Hg2ZnTe3 (Imm2); GGA-PBEsol (remark: without LO-TO splitting); highest optical phonon frequency at Γ 175 cm-1
Sr₄ZrPb₃O₁₂ (P1̄, triclinic), under biaxial strain of -0.8% in the (010) plane; r2SCAN meta-GGA; cell volume per atom 14.4 Å³ per atom
Ti₃Si (Pm3̄n, cubic); PBEsol+DMFT; max. long-lived d moment (PM state) 0.261 μ_B; highest instantaneous on-site magnetic moment of the d electrons 1.664 μ_B; quasiparticle mass enhancement 1/Z 1.250
InGa2PBi2 (P3m1); DFT-LDA; cell volume per atom 28.6 Å³ per atom
GaAl₅N₃As₃ (P3m1, trigonal); PET-OMat-S (machine-learned potential); bulk modulus 92 GPa
InGa₃As₄ (P4̄m2, tetragonal); GGA-PBEsol; formation enthalpy -0.27 eV/atom
La₂NiP₂ (I4/mmm, tetragonal), under biaxial strain of +3% in the (100) plane; r2SCAN-L; mean density of states in a window of roughly ±0.2 eV centred on EF 0.285 states/eV per atom; energy relative to the unstrained structure 14.48 meV atom⁻¹; mean in-plane stress (negative in compression) 3.556 GPa
Zr₂SSe₂Te (P3m1, trigonal), in the Sn₂SSe₂Te lattice; HSE06+D3(BJ); theoretical electronic band gap 0.17 eV